DFT results

SnCdP₂ chalcopyrite
functional: r²SCAN
highest Gamma-point phonon wavenumber of the calculated cell: 345.1 cm^-1

orthorhombic NbTaTi₂O₈ in C222
functional: MACE-MPA-0 (machine-learned potential)
highest Gamma-point phonon wavenumber of the calculated cell: 655.3 cm^-1

rocksalt NaF in Fm3̄m
functional: r²SCAN
highest Gamma-point phonon wavenumber of the calculated cell: 298.1 cm^-1

rhombohedral BiCsF₄ in R3̄m
functional: SevenNet-0 (machine-learned potential)
highest Gamma-point phonon wavenumber of the calculated cell: 410.0 cm^-1

LiH2N in Fddd
functional: r²SCAN
highest Gamma-point phonon wavenumber of the calculated cell: 3503 cm^-1

ilmenite-type MgGeO3 in R-3
functional: GGA-PBE
highest Gamma-point phonon wavenumber of the calculated cell: 665.1 cm^-1

monoclinic Al₂InB₃N₆ in Cm
functional: MACE-MPA-0 (machine-learned potential)
highest Gamma-point phonon wavenumber of the calculated cell: 953.7 cm^-1

trigonal TiZrSi₂O₈ in P3
functional: GGA-PBE
highest Gamma-point phonon wavenumber of the calculated cell: 1140 cm^-1
alloy formation enthalpy from the P321 parent compounds ZrSiO₄ and TiSiO₄: -4.430 meV/atom

orthorhombic Ti₄NbZrHf₂Si₈ in Pmm2
functional: PET-OMat-S (machine-learned potential)
highest Gamma-point phonon wavenumber of the calculated cell: 376.3 cm^-1

triclinic TiGeSi₂N₄O₂ in P1
functional: GGA-PBEsol
highest Gamma-point phonon wavenumber of the calculated cell: 977.4 cm^-1
alloy formation enthalpy from the Cc parent compounds GeSiN₂O and TiSiN₂O: 9.891 meV/atom

cubic AlSc₃N₄ in Pm3̄m
functional: GGA-PBEsol
highest Gamma-point phonon wavenumber of the calculated cell: 560.9 cm^-1
alloy formation enthalpy from the Fm3̄m parent compounds ScN and AlN: 121.9 meV/atom

monoclinic GaScN₂ in C2/m
functional: GGA-PBEsol
highest Gamma-point phonon wavenumber of the calculated cell: 638.9 cm^-1

tetragonal SbVO₄ in P4/nbm
functional: PET-OMAD-S (machine-learned potential)
highest Gamma-point phonon wavenumber of the calculated cell: 751.5 cm^-1

orthorhombic YLaO₂I₂ in Imma
functional: PBE+D3(BJ)
highest Gamma-point phonon wavenumber of the calculated cell: 544.7 cm^-1
alloy formation enthalpy from the P4/nmm parent compounds LaOI and YOI: 10.90 meV/atom
polycrystalline shear modulus in the Voigt-Reuss-Hill approximation: 23.32 GPa
VRH Young's modulus: 56.84 GPa
Poisson's ratio (Voigt–Reuss–Hill average): 0.219

NaBaBi in P-62m
functional: GGA-PBEsol
highest Gamma-point phonon wavenumber of the calculated cell: 170.9 cm^-1

luzonite-type Ga₃AlAs₄
functional: GGA-PBE
highest Gamma-point phonon wavenumber of the calculated cell: 342.7 cm^-1
alloy formation enthalpy from the F4̄3m parent compounds GaAs and AlAs: 2.327 meV/atom

zincblende GaP in F4̄3m
functional: PBEsol+D3(BJ)
highest Gamma-point phonon wavenumber of the calculated cell: 376.3 cm^-1

tetragonal YSi₂TaO₈ in I4̄
functional: GGA-PBEsol
remark: doubtful
highest Gamma-point phonon wavenumber of the calculated cell: 866.9 cm^-1

tetragonal PbSnSe₂ in P4/mmm
functional: r²SCAN
highest Gamma-point phonon wavenumber of the calculated cell: 92.11 cm^-1

cubic Ag₄SO in P4̄3m
functional: r2SCAN+D3(BJ)-ATM
highest Gamma-point phonon wavenumber of the calculated cell: 521.3 cm^-1
alloy formation enthalpy from the Pn3̄m parent compounds Ag₂O and Ag₂S: -16.00 meV/atom

monoclinic Cd₄STeSe₂ in Pm
functional: r²SCAN
highest Gamma-point phonon wavenumber of the calculated cell: 260.2 cm^-1
alloy formation enthalpy from the Pmm2 parent compounds Cd₄SSe₃ and Cd₄STe₃: 7.278 meV/atom

tetragonal SrBa₃F₄I₄ in I4mm
functional: GGA-PBE
highest Gamma-point phonon wavenumber of the calculated cell: 269.1 cm^-1

GaF3 in Pm-3m
functional: GGA-PBEsol
highest Gamma-point phonon wavenumber of the calculated cell: 687.4 cm^-1

monoclinic Ga₃In₂AlN₆ in C2/m
functional: PET-OMat-S (machine-learned potential)
highest Gamma-point phonon wavenumber of the calculated cell: 610.6 cm^-1

orthorhombic NbTaHf₂ZrN₅ in Imm2
functional: PET-MAD-S 1.6 (machine-learned potential)
highest Gamma-point phonon wavenumber of the calculated cell: 538.4 cm^-1

chalcopyrite ZnGeP₂ in I4̄2d
functional: CHGNet 0.3.0 (machine-learned potential)
highest Gamma-point phonon wavenumber of the calculated cell: 211.5 cm^-1

monoclinic Zn₄Hg₄Se₃STe₄ in Pm
functional: PET-MAD-S 1.6 (machine-learned potential)
highest Gamma-point phonon wavenumber of the calculated cell: 286.4 cm^-1
alloy formation enthalpy from the R3m parent compounds HgZnSTe and HgZnSeTe: -2.105 meV/atom

rhombohedral Ga₃InC₆N₁₂ in R3
functional: GGA-PBEsol
highest Gamma-point phonon wavenumber of the calculated cell: 2230 cm^-1
alloy formation enthalpy from the R3̄c parent compounds Ga₂C₃N₆ and In₂C₃N₆: 8.794 meV/atom

In3GaP2As2 in Fmm2
functional: SevenNet-0 (machine-learned potential)
highest Gamma-point phonon wavenumber of the calculated cell: 307.4 cm^-1
alloy formation enthalpy from the P4̄m2 parent compounds In₂PAs and Ga₂PAs: 8.444 meV/atom

orthorhombic SnPbCs₂IBr₅ in Pmmm
functional: SevenNet-l3i5 (machine-learned potential)
highest Gamma-point phonon wavenumber of the calculated cell: 143.2 cm^-1

zinc-blende CdSe in F-43m
functional: r²SCAN
highest Gamma-point phonon wavenumber of the calculated cell: 180.3 cm^-1

tetragonal SiGe₃ in P4̄m2
functional: GGA-PBEsol
highest Gamma-point phonon wavenumber of the calculated cell: 394.6 cm^-1
ΔE_mix vs. Fd3̄m Si and Fd3̄m Ge: 14.98 meV/atom